Relaxed structures from a DFT study of the aqueous cleavage of the Si-Ge bond of Si(GeH3)2(OH)-GeH3 (a cluster model of SiGe) by acid hydrolysis with H3O⁺; 3 further explicit waters

They can include metastable forms and fragments. Learned potentials proposed many of the starting structures.

The reactants' complex (3 Ge, 19 H, 5 O and 1 Si atoms, charge +1, singlet), relaxed in B3LYP-D4 in a continuum of water:
28
pbc="F F F"
O 0.53 0.297 1.006
Si 1.339 -0.272 -0.366
Ge -0.191 -1.578 -1.675
Ge 2.117 1.658 -1.544
Ge 3.177 -1.654 0.314
O -2.021 2.147 -1.65
O -1.024 -1.581 2.17
O -3.07 0.273 1.924
O -1.466 1.942 0.853
H 0.044 -0.399 1.524
H 0.547 -2.311 -2.814
H -0.872 -2.637 -0.779
H -1.307 -0.719 -2.311
H 0.948 2.556 -1.997
H 2.897 1.206 -2.794
H 3.059 2.497 -0.656
H 3.944 -2.167 -0.922
H 4.161 -0.867 1.206
H 2.676 -2.876 1.114
H -1.914 1.262 -2.039
H -3.425 0.538 2.788
H -1.337 2.687 -2.081
H -0.788 -1.979 3.024
H -1.097 -2.326 1.549
H -0.615 1.387 0.895
H -2.434 -0.459 2.11
H -1.7 2.038 -0.141
H -2.179 1.336 1.293

The products' complex (3 Ge, 19 H, 5 O and 1 Si atoms, charge +1, singlet), relaxed in B3LYP-D4 in a continuum of water:
28
pbc="F F F"
O 1.299 -0.269 -0.751
Si 0.772 1.258 -0.315
Ge 1.739 1.659 1.831
Ge 1.287 2.809 -2.066
Ge -1.837 -1.625 -2.412
O 1.26 -2.316 1.037
O -0.879 1.243 -0.046
O -1.083 -2.349 1.917
O -1.908 0.003 2.144
H 1.132 -0.592 -1.652
H 3.276 1.689 1.724
H 1.255 3.01 2.388
H 1.332 0.541 2.812
H 0.796 4.222 -1.694
H 0.599 2.378 -3.378
H 2.809 2.863 -2.305
H -2.432 -0.21 -2.286
H -1.76 -2.276 -1.021
H -0.422 -1.526 -3.012
H 1.327 -1.582 0.374
H 1.889 -2.088 1.741
H -2.728 -2.475 -3.334
H -1.563 0.51 1.366
H -1.486 1.165 -0.801
H -1.636 -2.784 1.243
H -0.091 -2.332 1.552
H -1.52 0.429 2.926
H -1.428 -1.355 2.018

An intermediate (3 Ge, 19 H, 5 O and 1 Si atoms, charge +1, singlet), relaxed in B3LYP-D4 in a continuum of water:
28
pbc="F F F"
O -0.437 0.754 -0.641
Si 1.056 0.256 -0.097
Ge 2.652 2.028 -0.329
Ge 1.569 -1.805 -1.191
Ge -0.998 3.887 -0.486
O -1.978 -2.834 0.557
O 0.933 -0.161 1.539
O -0.235 -2.247 2.371
O -2.464 -0.658 -0.816
H -0.668 1.783 -0.6
H 2.378 3.153 0.687
H 2.598 2.607 -1.754
H 4.066 1.467 -0.074
H 2.878 -2.395 -0.634
H 1.739 -1.556 -2.701
H 0.436 -2.829 -0.984
H -0.737 4.646 0.889
H -0.139 4.874 -1.392
H -2.41 4.558 -0.79
H -1.606 -3.509 -0.039
H -2.787 -3.228 0.93
H -2.3 -1.518 -0.304
H 0.911 0.542 2.211
H 0.262 -1.396 2.046
H 0.413 -2.973 2.443
H -0.927 -2.51 1.663
H -1.588 -0.048 -0.754
H -2.613 -0.891 -1.751

An intermediate (3 Ge, 19 H, 5 O and 1 Si atoms, charge +1, singlet), relaxed in B3LYP-D4 in a continuum of water:
28
pbc="F F F"
O 0.402 -1.321 0.496
Si 1.076 0.092 -0.38
Ge 3.326 -0.786 -0.425
Ge 0.466 1.594 1.394
Ge 1.687 1.995 -1.928
O -2.552 -1.464 -1.306
O -1.946 -1.572 1.274
O -2.835 0.333 2.769
O -0.194 -0.382 -1.691
H 0.625 -2.195 0.134
H 3.503 -2.142 0.302
H 4.287 0.226 0.24
H 3.826 -0.973 -1.878
H 0.283 0.944 2.788
H 1.533 2.704 1.522
H -0.867 2.302 1.05
H 1.843 1.639 -3.438
H 0.722 3.219 -1.921
H 3.067 2.583 -1.518
H -0.924 -1.431 1.021
H -3.241 -0.878 -1.662
H -2.695 -2.326 -1.733
H -2.401 -1.529 0.388
H -2.282 -0.805 1.86
H -2.103 0.895 3.074
H -3.241 -0.015 3.579
H -0.293 0.151 -2.498
H -1.073 -0.858 -1.513
